Computed values

According to PBEsol, Sc3AlN4 in Cmmm has a relative energy vs. I4/mmm ordering of -19.66 meV/atom. According to r2SCAN, CoAsO3 in R3c has a calculated smallest valence-to-conduction band gap at the same k-point of 0.792 eV.